Simulation summary

| compound | functional | breaking C-H bond distance at the TS [Å] | d(H–O) at the transition state for the incipient bond [Å] | ν‡ (magnitude of the imaginary frequency, fixed slab) [cm^-1] | transition-state net Bader charge of the adsorbate [e] | E_ZPE(TS) − E_ZPE(IS) [eV] |
|---|---|---|---|---|---|---|
| *CH₃C(C)C(C)CH₂ + *O → *CH₂C(C)C(C)CH₂ + *OH on Ru(0001) | rev-vdW-DF2 | 1.44 | 1.19 | 1264 | -1.66 | -0.14 |